Formula  Space group  Method  Result
MnCu6Au2  C2/m  r2SCAN  mean Bader basin volume (Mn) 10.7 Å³; mean Bader basin volume (Cu) 11.8 Å³; mean Bader basin volume (Au) 18.8 Å³
orthorhombic Al2 Ca1 N4 Si1  #31  r2SCAN  mean Bader basin volume (Ca) 11.6 Å³; mean Bader basin volume (Al) 4.1 Å³; mean Bader basin volume (Si) 3.3 Å³; mean Bader basin volume (N) 17.1 Å³
Sb5O6(PO4)  P212121  r2SCAN  mean Bader basin volume (Sb) 19.6 Å³; mean Bader basin volume (P) 2.9 Å³; mean Bader basin volume (O) 14.5 Å³
RhPaTiO6  P42nm  r2SCAN  mean Bader basin volume (Rh) 12.0 Å³; mean Bader basin volume (Pa) 15.5 Å³; mean Bader basin volume (Ti) 7.0 Å³; mean Bader basin volume (O) 12.4 Å³
tetragonal Ge2 Pd7 Zr1  #139  r2SCAN  mean Bader basin volume (Zr) 12.6 Å³; mean Bader basin volume (Pd) 17.6 Å³; mean Bader basin volume (Ge) 13.1 Å³
tetragonal Al2 Ga1 Ti5  #139  r2SCAN  mean Bader basin volume (Ti) 13.5 Å³; mean Bader basin volume (Ga) 22.5 Å³; mean Bader basin volume (Al) 19.4 Å³
tetragonal La5 Se8 Tl1  #82  r²SCAN+rVV10  mean Bader basin volume (Tl) 26.3 Å³; mean Bader basin volume (La) 21.6 Å³; mean Bader basin volume (Se) 30.7 Å³
Sr2Pt2Sb  Immm  r²SCAN+rVV10  mean Bader basin volume (Sr) 18.6 Å³; mean Bader basin volume (Pt) 27.5 Å³; mean Bader basin volume (Sb) 30.3 Å³
monoclinic Ca3 Pt1 Zn1  #14  r2SCAN  mean Bader basin volume (Ca) 16.9 Å³; mean Bader basin volume (Pt) 43.5 Å³; mean Bader basin volume (Zn) 39.4 Å³
hexagonal Ge2 Ir3 Sc3 Si1  #189  r2SCAN  mean Bader basin volume (Sc) 10.2 Å³; mean Bader basin volume (Ir) 21.8 Å³; mean Bader basin volume (Ge) 18.9 Å³; mean Bader basin volume (Si) 10.7 Å³
trigonal Br3 I4 Ta3 Te1  #156  r²SCAN+rVV10  mean Bader basin volume (Ta) 15.3 Å³; mean Bader basin volume (Te) 34.3 Å³; mean Bader basin volume (I) 38.8 Å³; mean Bader basin volume (Br) 31.7 Å³
orthorhombic Co1 F5 Mg1  #71  r²SCAN+U  mean Bader basin volume (Mg) 5.2 Å³; mean Bader basin volume (Co) 6.9 Å³; mean Bader basin volume (F) 15.1 Å³